Simulation summary

At the r2SCAN+rVV10//rev-vdW-DF2 level, an adlayer of NiCp on Ni-terminated δ-Ni2Si(100) (axes b < a < c) (1.57 nm² cell) (remark: not checked against measurements) shows an adsorbate formation energy averaged over the layer, 0.6 nm⁻², with chemical potentials set by Ni(s), CH₄(g) and H₂(g) of 4.81 eV, an adsorbate formation energy averaged over the layer, 1.3 nm⁻², with chemical potentials set by Ni(s), CH₄(g) and H₂(g) of 4.80 eV, an adsorbate formation energy averaged over the layer, 2.5 nm⁻², with chemical potentials set by Ni(s), CH₄(g) and H₂(g) of 5.15 eV, an adsorbate formation energy averaged over the layer, 3.2 nm⁻², with chemical potentials set by Ni(s), CH₄(g) and H₂(g) of 5.27 eV, an adsorbate formation energy averaged over the layer, 3.8 nm⁻², with chemical potentials set by Ni(s), CH₄(g) and H₂(g) of 5.68 eV and an adsorbate formation energy averaged over the layer, 4.5 nm⁻², with chemical potentials set by Ni(s), CH₄(g) and H₂(g) of 5.95 eV.

According to RPBE//rev-vdW-DF2, an adlayer of atomic Ni on Ni/Si-terminated NiSi(111) (1.16 nm² cell) (remark: not checked against measurements) has an adlayer formation energy per adsorbate at 0.9/nm², with bulk Ni as the reference state of -0.59 eV, an adlayer formation energy per adsorbate at 2.6/nm², with bulk Ni as the reference state of -0.61 eV, an adlayer formation energy per adsorbate at 5.2/nm², with bulk Ni as the reference state of -0.38 eV and an adlayer formation energy per adsorbate at 7.8/nm², with bulk Ni as the reference state of -0.29 eV.

At the optB88-vdW//rev-vdW-DF2 level, adsorbed layer of H atoms on Si-terminated Mo₃Si(110) (surface cell area 1.35 nm²) (remark: not checked against measurements; at best metastable in rev-vdW-DF2) shows a mean formation energy per adsorbate at 20.7 per nm², against H₂(g) of -0.08 eV.

According to optB88-vdW//rev-vdW-DF2, the iridium (211) surface with adsorbed SiF (surface cell area 1.09 nm²) (remark: at best metastable in rev-vdW-DF2; a forced packing, past saturation) has an average formation energy per adsorbate at a coverage of 12.8 nm⁻², relative to gas-phase HF, SiH₄ and H₂ of -2.48 eV.

At the optB88-vdW//rev-vdW-DF2 level, OH* on Al/Co-terminated CoAl(110) (surface cell area 0.91 nm²) (remark: not checked against measurements) shows a mean formation energy per adsorbate at 1.1 per nm², against H₂O(g) and H₂(g) of -0.92 eV and a mean formation energy per adsorbate at 4.4 per nm², against H₂O(g) and H₂(g) of -1.05 eV.

At the RPBE//rev-vdW-DF2 level, an ethylcyclopentadienyl (EtCp) adlayer on Rh(111) (surface cell area 1.57 nm²) (remark: not checked against measurements) shows a mean formation energy per adsorbate at 0.6 per nm², against CH₄(g) and H₂(g) of 7.21 eV, a mean formation energy per adsorbate at 1.3 per nm², against CH₄(g) and H₂(g) of 7.32 eV, a mean formation energy per adsorbate at 1.9 per nm², against CH₄(g) and H₂(g) of 7.44 eV, a mean formation energy per adsorbate at 2.5 per nm², against CH₄(g) and H₂(g) of 7.46 eV and a mean formation energy per adsorbate at 3.2 per nm², against CH₄(g) and H₂(g) of 8.08 eV.

At the rev-vdW-DF2 level, the molybdenum (111) surface with adsorbed BH (surface cell area 1.2 nm²) shows a mean formation energy per adsorbate at 20.0 per nm², against BH₃(g) and H₂(g) of -1.80 eV and a mean formation energy per adsorbate at 22.5 per nm², against BH₃(g) and H₂(g) of -1.68 eV.

According to RPBE//rev-vdW-DF2, an adlayer of Me-amd on Al/Sc-terminated Al3Sc(111) (2.03 nm² cell, Me-amd: N,N'-dimethylacetamidinate) (remark: not checked against measurements; a forced packing, past saturation) has an average formation energy per adsorbate at a coverage of 4.4 nm⁻², relative to gas-phase CH₄, NH₃ and H₂ of 6.52 eV.